[r²SCAN+rVV10] Mo(110) with one threefold-site O atom per two top-layer Mo atoms (2×1 periodicity), Cl atom (bonded to 3 Mo of the surface) of reacted MoCl5 (split into Cl4Mo (on Mo and O) and Cl (on Mo)), coverage 0.89 per nm² (remark: other products may be lower): minimum adsorbate–substrate bond length d(Cl–Mo) = 2.47 angstrom, longest adsorbate–surface Cl–Mo bond = 2.61 angstrom, vertical offset Δz from the highest non-H atom of the pre-adsorption surface = 0.8 angstrom